Calculated properties

Compound; Theory; Remark; Reaction energy for separately adsorbed reactants and products [eV]
reaction MoHCp2* → MoH(Cp)* + (Cp)* on Mo/Si-terminated tetragonal MoSi2(110); rev-vdW-DF2; this method puts whole depositions too far uphill; -0.74
reaction Hf(cyclo[CCHCHCHCH])(NH)Cl* → Hf(NH)Cl* + cyclo[CCHCHCHCH]* on Hf/N-terminated HfN(100); optB88-vdW//rev-vdW-DF2; this method puts whole depositions too far uphill; 1.05